Calculated properties

- gamma-GaSe: PET-OMAD-S+D3(BJ) (machine-learned potential) relative energy E_rel (reference: P63/mmc structure) -0.89 meV atom⁻¹
- orthorhombic MgCN2 [Pnma]: SCAN (remark: doubtful: it includes the strain energy of another functional's geometry) relative energy E_rel (reference: P63/mmc structure) 30.21 meV atom⁻¹
- cubic BaO [F-43m]: LDA relative energy E_rel (reference: P63/mmc structure) 107.9 meV atom⁻¹
- hexagonal ZrAs [P6_3mc]: HSE03+SOC (remark: doubtful: it includes the strain energy of another functional's geometry) relative energy E_rel (reference: P63/mmc structure) 853.9 meV atom⁻¹
- cubic ScSe [F-43m]: HSE06 (remark: doubtful: it includes the strain energy of another functional's geometry) relative energy E_rel (reference: P63/mmc structure) 361.8 meV atom⁻¹